Calculated properties

Q: What does r2SCAN+rVV10 give for a top Al atom (originally bonded to 5 F) carrying 3 HCOO (the surface has 3 F fewer) on α-AlF3(11-20) (1.39 nm² cell) (remark: a state may be metastable)?
A: The Bader atomic charge of Al is 2.64 e, the sum of the Bader charges of the ligands is -2.56 e, the displacement of the Al atom toward the vacuum is 0.12 Å, the shortest aluminum–surface bond length is 1.80 Å and the CN of Al to the surface (remaining bonds, excluding ligands) is 3.